1. ordered Ge0.75Si0.25 (C2/m, #12): Tersoff (force field) (remark: without LO-TO splitting) highest optical phonon frequency at Γ 490 cm^-1